| Formula | Symmetry | Case | Functional | Remark | Result |
|---|---|---|---|---|---|
| gas-phase dissociative ionization e⁻ + NbO(OH)(OiPr)2 → Nb(OH)(OiPr)2 + O⁺ + 2 e⁻ | - | - | B2GP-PLYP-D3(BJ)//ωB97X-D3(BJ) | not checked against measurements; a ground state's spin is unsure | E_th (thermochemical, 0 K) 21.57 eV |
| reaction cyclo[C(C)CHCHCHCH]* → CHCHC(C)CHCH* on Si-terminated HfSi(210) (axes b < c < a) | - | - | r2SCAN+rVV10//rev-vdW-DF2 | the same calculation in rev-vdW-DF2 missed its lab check | activation energy from the adsorbed reactant 1.39 eV |
| (Zn, Zr)-codoped w-AlN with Zn on 8.33% and Zr on 8.33% of cation sites | - | (0001) epitaxial film, -2% biaxial strain, alloy modeled by one Al40Zn4Zr4N48 SQS, polarization reversal of 48 formula units along the lowest path found without constraints | r2SCAN | not checked against measurements | polarisation switching barrier 88.6 meV per formula unit |
| an O vacancy near the interface of amorphous ZrO2 on amorphous SiO2 | - | 2.0 Å into the amorphous ZrO2 from interface 2, at a site bonded to 3 Zr | TASK | one site in one model; not converged with the cell's size; a lower structure may be missing; the same calculation in HSE06 missed its lab check | effective electron correlation energy, U_eff, of the defect in charge state +1 -0.46 eV |
| Co(0001) (clean surface) | - | Cl atom (in AlCl2; bonded to Al, and to 3 Co of the surface) of the adsorbed product of the step AlCl3 → AlCl2* + Cl*, adsorbed at a surface density of 1.19 × 10¹⁴ per cm² | PBEsol ΔSCF on r2SCAN+rVV10 geometries | its lab check passed, but had no case like this; the product may have lower forms | Cl 2p3/2 binding energy (referenced to the Fermi level, calibrated to one measured line) 199.01 eV |
| the reaction SiHCl3* → SiHCl2* + Cl* on Si-terminated MnP-type RhSi(011) (axes b < a < c) precovered with 10.1 F per nm² | - | 1.58 nm² cell | rev-vdW-DF2 | this method missed its lab check on clean surfaces' barriers; the surface itself rearranges; the layer rearranges into a lower form than its reference; the layer has a lower arrangement that the search missed; counts from the reactant's rearranged layer; the top may be too high, as its layer is in a higher form than the reactant's; may include a further rebuilding of the surface | activation energy from the adsorbed reactant 1.87 eV |
| amorphous In-Ga oxide (In:Ga = 1:5) | - | Ga atom (bonded to 5 O; 3.34 Å from the defect) at an O vacancy holding one H (charge +1; as H on metal; the missing O was bonded to 3 Ga; nearest metals Ga at 1.9 Å, Ga at 2.1 Å, Ga at 2.4 Å, Ga at 3.4 Å and Ga at 3.6 Å) | HSE06 on r2SCAN geometries | such values missed their lab check; a learned potential made the glass; includes a lasting rearrangement of the glass | C_Q(⁷¹Ga) 3.5 MHz |
| Si2CN4 | Aea2 | Ir on C's site | HSE06 | - | shortest Ir–N bond length, q = +1 1.69 Å; off-center displacement of Ir (charge state +1) 0.88 Å; shortest Ir–N bond length, q = 0 1.70 Å; off-center displacement of Ir (charge state 0) 1.18 Å; shortest Ir–N bond length, q = -1 1.66 Å; off-center displacement of Ir (charge state -1) 0.61 Å |
| amorphous oxide of In and Zn in the atomic ratio 1:3 | - | Zn atom (bonded to 4 O at 1.87 to 2.09 Å), non-defective cell, melt-quench realization 6 | r2SCAN | such values missed their lab check; a learned potential made the glass | nuclear quadrupole coupling constant C_Q of ⁶⁷Zn -22.6 MHz; quadrupolar asymmetry parameter η_Q 0.35 |
| SiMe3(NHSiMe3) adsorbed on hydroxylated bixbyite In2O3(111), with 3.4 bridging OH per nm² | - | coverage 0.56 per nm², intact | ωB97M-V//r2SCAN+rVV10 | not checked against measurements | adsorption energy E_ads (negative = exothermic) -1.06 eV |
| amorphous oxide of Ga and Zn in the atomic ratio 1:2 | - | O atom (bonded to 2 Ga and 1 Zn; 3.36 Å from the defect) at an O vacancy (charge 0; the missing O was bonded to 1 Ga and 3 Zn; nearest metals Ga at 1.4 Å, Zn at 2.0 Å, Zn at 2.4 Å, Zn at 2.5 Å and Ga at 3.4 Å) | LAK on r2SCAN geometries | such values missed their lab check; a learned potential made the glass; includes a lasting rearrangement of the glass | nuclear quadrupole coupling constant C_Q of ¹⁷O 4.20 MHz |
| adsorbed Al(C2H5)3 on the Al-terminated ZrAl3(110) slab in the D0₂₃ structure | - | - | detailed balance with unit sticking on rev-vdW-DF2 | this method missed its lab check on binding energies; some starts fell apart, so it may be short-lived | log10 of the desorption rate constant in s⁻¹ at 200 °C 4.8; log10 of the desorption rate constant in s⁻¹ at 300 °C 7.2; log10 of the desorption rate constant in s⁻¹ at 400 °C 8.9 |